Calculated properties

## monoclinic KHO(010) (space group P2₁/c), t_film = 9.8 Å
DFT (LDA) results
CBM depth below vacuum: 1.37 eV

## rhombohedral LaAgSeTe(112̄0) (space group R3̄m), t_film = 11.8 Å
DFT-r2SCAN results
CBM depth below vacuum: 2.84 eV

## BeHgS2 (space group R3m), (11-20) surface, 7.5 Å film
LDA+SOC results
CBM depth below vacuum: 4.54 eV

## InSbSe3 (space group P3m1), sheet, 2 layers
HLE17 results
remark: doubtful
CBM depth below vacuum: 5.60 eV

## tetragonal Sr₂ZnO₂I₂ (space group I4/mmm), 2D sheet, 2L
r²SCAN+D3(BJ) results
CBM depth below vacuum: 3.32 eV

## orthorhombic MgLa₂O₄(110) (space group Cmce), t_film = 12.5 Å
WC results
CBM depth below vacuum: 1.12 eV

## monoclinic NbTeSeI₂ (space group C2/m), 2D sheet, 1 monolayer
DFT (LDA) results
CBM depth below vacuum: 3.80 eV

## Te₂As₂Se, 2D sheet
DFT (LDA) results
CBM depth below vacuum: 4.55 eV

## GeS2 (space group Fdd2), (010) surface, 20.7 Å film
DFT-r2SCAN results
CBM depth below vacuum: 4.49 eV

## rhombohedral In₅NP₄(112̄0) (space group R3m), t_film = 8.1 Å
HISS results
CBM depth below vacuum: 4.13 eV

## monoclinic AgBi₂Se₃Cl(010) (space group P2₁/m), t_film = 8.2 Å
DFT (LDA) results
CBM depth below vacuum: 4.57 eV

## GaAl2P2Sb (space group I-4m2), (100) surface, 8.0 Å film
DFT (LDA) results
CBM depth below vacuum: 4.35 eV

## monoclinic Mg₂Zn₃SSe₄(010) (space group Cm), t_film = 4.0 Å
DFT-PBEsol results
CBM depth below vacuum: 3.32 eV

## orthorhombic Ag₂SiSeTe₂(010) (space group Cmc2₁), t_film = 7.4 Å
DFT-HSE06 results
CBM depth below vacuum: 3.82 eV

## Ta₂W₂MoS₁₀, 2D sheet
DFT-PBEsol results
CBM depth below vacuum: 5.68 eV

## orthorhombic WSTe (space group Imm2), 2D sheet, 1 monolayer
rVV10 results
CBM depth below vacuum: 3.89 eV

## wurtsalt ZnZrN2 (space group P3m1), (11-20) surface, 8.2 Å film
HISS results
CBM depth below vacuum: 1.50 eV

## monoclinic RbSnCl₂I(110) (space group P2₁/m), t_film = 9.2 Å
DFT-HSE06 results
CBM depth below vacuum: 2.57 eV

## VSiSb (space group P4/nmm), (100) surface, 3.5 Å film
DFT-r2SCAN results
CBM depth below vacuum: 4.51 eV

## orthorhombic YWN₃(010) (space group Ama2), t_film = 21.7 Å
vdW-DF-C09 results
CBM depth below vacuum: 3.34 eV

## triclinic ZrS₂I₂ (space group P1̄), 2D sheet, 2L
r²SCAN+D3(BJ) results
CBM depth below vacuum: 4.59 eV

## rhombohedral Li₂SeI₆ (space group R3̄), 2D sheet, 3L
DFT (LDA) results
CBM depth below vacuum: 4.77 eV

## monoclinic BaLaAgS₃(010) (space group P2₁/m), t_film = 8.5 Å
DFT-PBEsol results
CBM depth below vacuum: 2.77 eV

## rhombohedral In₅N₃P₂(112̄0) (space group R3m), t_film = 7.5 Å
optPBE-vdW results
CBM depth below vacuum: 4.82 eV

## tetragonal In₄AlSb₅(100) (space group I4̄m2), t_film = 9.1 Å
HISS results
CBM depth below vacuum: 3.70 eV

## rhombohedral Sb₂S₂Te (space group R3̄m), 2D sheet, 2L
rMS-RPBEl results
CBM depth below vacuum: 4.63 eV

## orthorhombic NaCuF₃(100) (space group Pnma), t_film = 11.1 Å
DFT-r2SCAN results
CBM depth below vacuum: 5.69 eV

## orthorhombic Na₅InO₄(100) (space group Pmmn), t_film = 11.0 Å
DFT-HSE06 results
CBM depth below vacuum: 2.03 eV

## orthorhombic MnTiO₃(100) (space group Pnma), t_film = 10.6 Å
DFT-PBEsol results
remark: not the ground state
CBM depth below vacuum: 3.65 eV

## monoclinic TlCu₃Se₂(110) (space group C2/m), t_film = 11.1 Å
optPBE-vdW results
CBM depth below vacuum: 3.43 eV

## orthorhombic Cd₃Se₂Te(100) (space group Imm2), t_film = 13.2 Å
DFT (LDA) results
CBM depth below vacuum: 4.72 eV

## monoclinic LaVOSe₂(010) (space group C2/m), t_film = 7.8 Å
DFT-HSE06 results
CBM depth below vacuum: 3.36 eV